{"compound": "CaCdZnTe₂Se", "space_group": "C2, No. 5", "method": "r²SCAN", "mass density [g cm⁻³]": 4.616, "average nearest-neighbor distance ⟨dNN⟩ [Å]": 2.681, "unit-cell parameter a [Å]": 6.342, "lattice parameter b [Å]": 19.82, "c-axis lattice parameter [Å]": 6.320, "β (conventional cell) [deg]": 90.25}
{"compound": "ScHf₄Ti", "space_group": "Amm2, No. 38", "method": "r²SCAN", "mass density [g cm⁻³]": 10.29, "average nearest-neighbor distance ⟨dNN⟩ [Å]": 3.068, "unit-cell parameter a [Å]": 4.967, "lattice parameter b [Å]": 9.524, "c-axis lattice parameter [Å]": 5.502, "mean interatomic distance between titanium and its 12 nearest neighbouring atoms [Å]": 3.118}
{"compound": "ordered Rb₀.₅K₀.₅Se₀.₅S₀.₅", "space_group": "P3m1, No. 156", "method": "r²SCAN", "mass density [g cm⁻³]": 2.801, "average nearest-neighbor distance ⟨dNN⟩ [Å]": 2.809, "unit-cell parameter a [Å]": 5.197, "c-axis lattice parameter [Å]": 5.971, "Rb-site bond length averaged over the 6 nearest neighbours [Å]": 3.522}
{"compound": "AlHCl", "space_group": "I4/mmm, No. 139", "method": "r²SCAN", "mass density [g cm⁻³]": 1.310, "average nearest-neighbor distance ⟨dNN⟩ [Å]": 1.857, "unit-cell parameter a [Å]": 4.340, "Al-site bond length averaged over the 5 nearest neighbours [Å]": 2.993}
{"compound": "TiTe2", "space_group": "I4/mmm", "method": "rVV10", "mass density [g cm⁻³]": 6.379, "average nearest-neighbor distance ⟨dNN⟩ [Å]": 2.923, "unit-cell parameter a [Å]": 4.243, "c-axis lattice parameter [Å]": 17.53, "Ti-site bond length averaged over the 5 nearest neighbours [Å]": 3.048, "lab value": "TiTe2 (CdI2 type, P-3m1): density = 6.26 g/cm³ (X-ray diffraction)"}
{"compound": "AuSn", "space_group": "I4/mmm", "method": "r²SCAN", "mass density [g cm⁻³]": 11.28, "average nearest-neighbor distance ⟨dNN⟩ [Å]": 2.801, "unit-cell parameter a [Å]": 4.006, "c-axis lattice parameter [Å]": 11.58, "Sn-site bond length averaged over the 6 nearest neighbours [Å]": 2.888, "lab value": "AuSn (δ, NiAs type, P63/mmc): density = 11.74 g/cm³"}
{"compound": "Be₂Zn₃Se₄Te", "space_group": "R3m, No. 160", "method": "r²SCAN", "mass density [g cm⁻³]": 5.049, "average nearest-neighbor distance ⟨dNN⟩ [Å]": 2.376, "unit-cell parameter a [Å]": 3.938, "c-axis lattice parameter [Å]": 48.31, "Be-site bond length averaged over the 4 nearest neighbours [Å]": 2.381}
{"compound": "TiIrGeSi", "space_group": "Cmmm, No. 65", "method": "r²SCAN", "mass density [g cm⁻³]": 9.808, "average nearest-neighbor distance ⟨dNN⟩ [Å]": 2.606, "unit-cell parameter a [Å]": 6.258, "lattice parameter b [Å]": 12.78, "c-axis lattice parameter [Å]": 2.885, "Ti-site bond length averaged over the 13 nearest neighbours [Å]": 2.825}
{"compound": "PbSi₅C₄Ge₂", "space_group": "P3m1, No. 156", "method": "r²SCAN", "mass density [g cm⁻³]": 5.071, "average nearest-neighbor distance ⟨dNN⟩ [Å]": 1.983, "unit-cell parameter a [Å]": 3.435, "c-axis lattice parameter [Å]": 17.34, "Pb-site bond length averaged over the 3 nearest neighbours [Å]": 2.195}
{"compound": "FePtMnNi₅", "space_group": "P4/mmm, No. 123", "method": "r²SCAN", "mass density [g cm⁻³]": 10.61, "average nearest-neighbor distance ⟨dNN⟩ [Å]": 2.489, "unit-cell parameter a [Å]": 3.623, "c-axis lattice parameter [Å]": 7.143, "Mn-site bond length averaged over the 12 nearest neighbours [Å]": 2.605}
{"compound": "RhCu₄Al₅", "space_group": "P4/mmm, No. 123", "method": "r²SCAN", "mass density [g cm⁻³]": 6.274, "average nearest-neighbor distance ⟨dNN⟩ [Å]": 2.554, "unit-cell parameter a [Å]": 2.959, "c-axis lattice parameter [Å]": 14.88, "Cu-site bond length averaged over the 8 nearest neighbours [Å]": 2.569}
{"compound": "ScAu₅", "space_group": "F4̄3m, No. 216", "method": "r²SCAN", "mass density [g cm⁻³]": 15.18, "average nearest-neighbor distance ⟨dNN⟩ [Å]": 2.865, "unit-cell parameter a [Å]": 7.667, "average distance from the Au site to its first coordination shell [Å]": 2.912}
{"compound": "MgSc₂C", "space_group": "R3̄m, No. 166", "method": "r²SCAN", "mass density [g cm⁻³]": 2.720, "average nearest-neighbor distance ⟨dNN⟩ [Å]": 2.533, "unit-cell parameter a [Å]": 3.311, "c-axis lattice parameter [Å]": 24.35, "C-site bond length averaged over the 6 nearest neighbours [Å]": 2.273}
{"compound": "Mo₈CuAg", "space_group": "P1̄, No. 2", "method": "r²SCAN", "mass density [g cm⁻³]": 10.06, "average nearest-neighbor distance ⟨dNN⟩ [Å]": 2.653, "unit-cell parameter a [Å]": 5.174, "lattice parameter b [Å]": 5.177, "c-axis lattice parameter [Å]": 6.395, "mean interatomic distance between silver and its 14 nearest neighbouring atoms [Å]": 2.924}
{"compound": "ordered LiBa₀.₅Ca₀.₅Bi", "space_group": "P3̄m1, No. 164", "method": "GGA-PBEsol", "mass density [g cm⁻³]": 5.944, "average nearest-neighbor distance ⟨dNN⟩ [Å]": 3.035, "unit-cell parameter a [Å]": 4.891, "c-axis lattice parameter [Å]": 8.215, "Bi-site bond length averaged over the 3 nearest neighbours [Å]": 2.862}
{"compound": "NaLiMgS₂", "space_group": "I4̄m2, No. 119", "method": "GGA-PBEsol", "mass density [g cm⁻³]": 1.959, "average nearest-neighbor distance ⟨dNN⟩ [Å]": 2.608, "unit-cell parameter a [Å]": 3.977, "c-axis lattice parameter [Å]": 12.69, "Na-site bond length averaged over the 20 nearest neighbours [Å]": 3.623}
{"compound": "Ag2ZnGeS4", "space_group": "I-42m", "method": "HSE", "mass density [g cm⁻³]": 4.596, "average nearest-neighbor distance ⟨dNN⟩ [Å]": 2.334, "unit-cell parameter a [Å]": 5.361, "c-axis lattice parameter [Å]": 12.12, "mean interatomic distance between silver and its 4 nearest neighbouring atoms [Å]": 2.558, "lab value": "a = 5.75, c = 10.343 Å (tetragonal); Ag2ZnGeS4 (tetragonal): density = 4.6799 g/cm³ (calculated from X-ray lattice parameters)"}
{"compound": "chalcopyrite BeSiAs₂", "space_group": "I4̄2d, No. 122", "method": "r²SCAN", "mass density [g cm⁻³]": 4.091, "average nearest-neighbor distance ⟨dNN⟩ [Å]": 2.285, "unit-cell parameter a [Å]": 5.338, "c-axis lattice parameter [Å]": 10.65, "Be-site bond length averaged over the 4 nearest neighbours [Å]": 2.259}
{"compound": "Zn₃STe₂", "space_group": "Imm2, No. 44", "method": "r²SCAN", "mass density [g cm⁻³]": 5.291, "average nearest-neighbor distance ⟨dNN⟩ [Å]": 2.445, "unit-cell parameter a [Å]": 4.162, "lattice parameter b [Å]": 12.48, "c-axis lattice parameter [Å]": 5.842, "Zn-site bond length averaged over the 4 nearest neighbours [Å]": 2.548}
{"compound": "CsCaLaCl₆", "space_group": "P312, No. 149", "method": "r²SCAN", "mass density [g cm⁻³]": 2.518, "average nearest-neighbor distance ⟨dNN⟩ [Å]": 2.836, "unit-cell parameter a [Å]": 7.318, "c-axis lattice parameter [Å]": 7.461, "Cl-site bond length averaged over the 2 nearest neighbours [Å]": 2.772}
{"compound": "TlNaCu₂Se₂", "space_group": "P3̄m1, No. 164", "method": "r²SCAN", "mass density [g cm⁻³]": 6.499, "average nearest-neighbor distance ⟨dNN⟩ [Å]": 2.654, "unit-cell parameter a [Å]": 4.103, "Tl-site bond length averaged over the 12 nearest neighbours [Å]": 3.384}
{"compound": "Ti₂GeSi₂", "space_group": "Immm, No. 71", "method": "r²SCAN", "mass density [g cm⁻³]": 4.854, "average nearest-neighbor distance ⟨dNN⟩ [Å]": 2.501, "unit-cell parameter a [Å]": 3.539, "lattice parameter b [Å]": 6.152, "c-axis lattice parameter [Å]": 7.056, "Ge-site bond length averaged over the 4 nearest neighbours [Å]": 2.597}
{"compound": "HfAl₂", "space_group": "P6/mmm, No. 191", "method": "GGA-PBEsol", "mass density [g cm⁻³]": 7.455, "average nearest-neighbor distance ⟨dNN⟩ [Å]": 2.684, "unit-cell parameter a [Å]": 4.400, "c-axis lattice parameter [Å]": 3.089, "Hf-site bond length averaged over the 14 nearest neighbours [Å]": 2.989, "lab value": "HfAl2 (P63/mmc): density = 7.532 g/cm³ (X-ray)"}
{"compound": "Mg3Hg2SSe4", "space_group": "R3m", "method": "r²SCAN", "mass density [g cm⁻³]": 5.088, "average nearest-neighbor distance ⟨dNN⟩ [Å]": 2.568, "unit-cell parameter a [Å]": 4.235, "c-axis lattice parameter [Å]": 51.82, "Mg-site bond length averaged over the 4 nearest neighbours [Å]": 2.558}
{"compound": "SrNa₂SiS₃Se", "space_group": "Cm, No. 8", "method": "GGA-PBEsol", "mass density [g cm⁻³]": 3.125, "average nearest-neighbor distance ⟨dNN⟩ [Å]": 2.413, "unit-cell parameter a [Å]": 7.298, "lattice parameter b [Å]": 9.307, "c-axis lattice parameter [Å]": 6.315, "β (conventional cell) [deg]": 123.4}
{"compound": "Pb3SiGe4", "space_group": "R3m", "method": "r²SCAN", "mass density [g cm⁻³]": 6.947, "average nearest-neighbor distance ⟨dNN⟩ [Å]": 2.586, "unit-cell parameter a [Å]": 3.883, "c-axis lattice parameter [Å]": 51.62, "Pb-site bond length averaged over the 4 nearest neighbours [Å]": 3.305}
{"compound": "CuGeAsTe", "space_group": "R3m, No. 160", "method": "r²SCAN", "mass density [g cm⁻³]": 5.728, "average nearest-neighbor distance ⟨dNN⟩ [Å]": 2.438, "unit-cell parameter a [Å]": 4.112, "c-axis lattice parameter [Å]": 20.12, "Te-site bond length averaged over the 4 nearest neighbours [Å]": 2.528}
{"compound": "chromium(VI) fluoride", "space_group": "R3̄, No. 148", "method": "r²SCAN+rVV10", "mass density [g cm⁻³]": 3.272}
{"compound": "Zr₂TiZn", "space_group": "P4/mmm, No. 123", "method": "GGA-PBEsol", "mass density [g cm⁻³]": 6.524, "average nearest-neighbor distance ⟨dNN⟩ [Å]": 2.947, "unit-cell parameter a [Å]": 3.034, "c-axis lattice parameter [Å]": 8.174, "Zn-site bond length averaged over the 12 nearest neighbours [Å]": 2.965}
{"compound": "Pb₅ZnSe₂Te₄", "space_group": "P3m1, No. 156", "method": "r²SCAN", "mass density [g cm⁻³]": 6.094, "average nearest-neighbor distance ⟨dNN⟩ [Å]": 2.890, "unit-cell parameter a [Å]": 4.352, "c-axis lattice parameter [Å]": 29.39, "Pb-site bond length averaged over the 4 nearest neighbours [Å]": 3.124}
{"compound": "dibismuth triselenide", "space_group": "R3̄c, No. 167", "method": "GGA-PBEsol", "mass density [g cm⁻³]": 7.071, "average nearest-neighbor distance ⟨dNN⟩ [Å]": 2.912, "unit-cell parameter a [Å]": 7.398, "c-axis lattice parameter [Å]": 19.46, "Se-site bond length averaged over the 8 nearest neighbours [Å]": 3.390, "lab value": "Bi2Se3 (hexagonal, R-3m): density = 7.5 g/cm³ (298 K)"}
{"compound": "Mg₂Sn₃O₈", "space_group": "C2/m, No. 12", "method": "r²SCAN", "mass density [g cm⁻³]": 5.473, "average nearest-neighbor distance ⟨dNN⟩ [Å]": 2.035, "unit-cell parameter a [Å]": 10.02, "lattice parameter b [Å]": 6.127, "c-axis lattice parameter [Å]": 5.353, "β (conventional cell) [deg]": 100.3}